DFT results

formula, case, method, remark, result
amorphous Ta₇₅Si₂₅ with one added Ge atom, "relaxation started from the biggest holes in the network, averaged over sites", r2SCAN, this method missed its lab check; a learned potential made the glass; single hops understate the barrier to diffusion, min E_m (single hop) 0.81 eV; saddle-point energy of the lowest-barrier hop relative to bulk Ge 1.57 eV
amorphous W₅₀Si₂₀N₃₀ with one added Ag atom, "relaxation started from the biggest holes in the network, averaged over sites", r2SCAN, this method missed its lab check; a learned potential made the glass; the glass settled further at some sites; other atoms move most in some hops; some hops don't start from their lowest state; single hops understate the barrier to diffusion, min E_m (single hop) 1.77 eV; saddle-point energy of the lowest-barrier hop relative to bulk Ag 3.53 eV